Simulation summary

At the RPBE ΔSCF on r2SCAN+rVV10 geometries level, a C atom (in CO; bonded to O, and to 3 Co of the surface) of the adsorbed product of the step Mo(CO)6 → Mo(CO)5* + CO* on adsorbate-free Co (0001) facet (coverage 1.19 per nm²) (remark: its lab check passed, but had no case like this; the product may have lower forms) shows a C 1s BE (vs. E$_F$, one-point calibration to experiment) of 285.13 eV.
At the one-shot HSE06 on r2SCAN+rVV10 orbitals and geometries level, a free-standing (111) film of 5 cation layers cut from cubic (Fm-3m) HfO2 (with 2 × (O replaced by 2 F) on each face per 44 Å² cell) (remark: not checked against measurements) shows a total energy of the corresponding bulk phase relative to the bulk m-phase (P21/c) of 238.1 meV per cation.
At the harmonic transition-state theory on optB88-vdW//rev-vdW-DF2 level, *Al(CH$_3$CH(CH$_2$)CH$_3$)3Cl → *Al(CH$_3$CH(CH$_2$)CH$_3$)3 + *Cl on IrAl(110) (Al/Ir termination) (remark: the same calculation in rev-vdW-DF2 missed its lab check on barriers; the saddle has no imaginary mode on a rigid slab; the barrier may be too low, as DFT didn't follow the whole path) shows a log10 of the reverse reaction rate per site in s⁻¹ at unit coverages and 300 °C of 7.0.
At the GGA-PBEsol level, a lone Mo adatom at a square-microfaceted A step on Ag(111) (remark: the same calculation in r2SCAN+rVV10 missed its lab check on metal adatoms; the adatom is metastable, as it's lower once it enters or rearranges the surface) shows a ΔE$_{ads}$ at the bottom of the step, from the free atom (negative for exothermic adsorption) of -3.075 eV.
According to HSE, the Si–vacancy pair (Si$_{\mathrm{C}}$–V$_{\mathrm{C}}$) in diamond (C) (charge -1, spin 1/2, about C2h symmetry, nucleus: C with 4 C at 1.52 to 1.56 Å, 1.52 Å from the atom with the most spin, mean of 4 alike) has a smallest-magnitude principal value of the ¹³C hyperfine tensor of -1.28 MHz, a ¹³C hyperfine tensor eigenvalue with the second-largest absolute value of -6.78 MHz, a largest-magnitude principal value of the ¹³C hyperfine tensor of -7.49 MHz and a core polarisation term of the ¹³C isotropic HFCC of -1.32 MHz.
According to r2SCAN on HSE06 geometries, In on Sn's site in rutile SnO2 (P42/mnm) (charge 0, spin 1/2, about Cs symmetry, nucleus: Sn with 6 O at 2.06 to 2.08 Å, 3.69 Å from the atom with the most spin) has a ∫(ρ↑ − ρ↓) dV over the atom's Voronoi cell of -0.001 electrons.
According to r2SCAN+rVV10, the reaction Al-O + H2 → Al-H + H-O of one molecule with one Al-O bond in amorphous phase of Al$_2$SiO$_5$ (at one 1.7 Å bond picked for a low transition state and for a low product, with the attacked Al bonded to 4 O, and the leaving O to 2 Al at an angle of 126° to the bond, at the transition state) (remark: a learned potential made the glass; other bonds change too; the attacked bond doesn't fully break) has an imaginary frequency ω$_i$ of the unstable mode in an otherwise rigid glass of 905 1/cm, a d(Al–O) between the attacked and leaving atoms of 1.77 Å, a distance from the molecule-derived attacking H to the attacked Al site of 2.50 Å, a H···H distance (attacking atom of the molecule to transferred atom) of 1.10 Å and a r(leaving O···transferred H) of 1.19 Å.
According to HSE06 on r2SCAN geometries, an O atom (bonded to 1 Ga and 3 Zn at 1.86 to 2.25 Å) in amorphous gallium-zinc oxide (1:1 Ga:Zn) (defect-free, quenched sample 7) (remark: such values missed their lab check; a learned potential made the glass) has a ¹⁷O quadrupolar coupling constant C_Q of 2.43 MHz.